DFT results

AlHCl2(ads) → AlCl2(ads) + H(ads) on CoAl(110) with mixed Al/Co termination; rev-vdW-DF2 (remark: this method puts whole depositions too far uphill); reaction energy (each species adsorbed separately): -0.14 eV
the reaction AlHF* → AlF* + H* on Mo(110); rev-vdW-DF2 (remark: this method puts whole depositions too far uphill); reaction energy (each species adsorbed separately): -0.33 eV